Computed values

r²SCAN+rVV10 predicts that Al3AsTe3 (Cm) has a me* of 0.35 m0.